formula  case  method  remark  Arrhenius activation energy of the reaction from the adsorbed state (400 °C) [eV]  log10 of the rate constant of the reaction from the adsorbed state in s⁻¹ (400 °C)  log10 of the reaction probability per collision (400 °C)
non-crystalline SiO<sub>2</sub> with 4.1 surface OH groups per square nanometer  reaction O-H* + MoCl5 → O-MoCl4* + HCl at a full inhibitor layer of butanoic acid (bound by nPrCOOH + OH* → C4H7O2* + H2O; 3.4 per nm²), less one molecule per cell,, 1.45 nm² surface unit cell, gas-phase pressure of 10 Pa  transition-state theory on HSE06-D3(BJ)//r2SCAN+rVV10  not checked against measurements; an unconfirmed saddle; one patch of a glass that a learned potential made; the slab has a lower form; with estimated vibrations  0.98  5.8  -3.4